When the reaction Mo((CH3)3CN)2Cl2* → Mo((CH3)3CN)2Cl* + Cl* on Mo(110) precovered with 5.7 CH3 per nm² (simulation cell of 1.75 nm² in the surface plane) is calculated with rev-vdW-DF2 (remark: the saddle has no imaginary mode on a rigid slab), the breaking Mo-Cl bond distance at the TS is 3.38 Å, the net charge on the adsorbate at the saddle point (Bader partitioning) is -1.81 e and the change in forward activation energy on including zero-point energy is -0.01 eV.